Calculated properties

Fe (P6/mmm) by MGGAC -> net magnetization 2.6 μB/atom [experimental value: Fe (Im-3m): saturation moment per atom = 2.22 μB (from saturation magnetisation)]